First-principles data

CaU3O10 in P-1; DFT (r2SCAN); compression modulus: 86 GPa
Ag2BaSiTe4 in I222; r²SCAN+rVV10; compression modulus: 32 GPa